Computed values

We ran HISS on a •O=Hf2 center near the interface of a-HfO2 with single-layer MoS2 (at a depth of 1.2 Å in amorphous HfO2 from interface 1) (remark: one site in one model; the glass itself may hold the carrier; the same calculation in HSE06 missed its lab check) and found that its trap level Et(+1/-1) measured from EV of the MoS2 monolayer is 0.39 eV.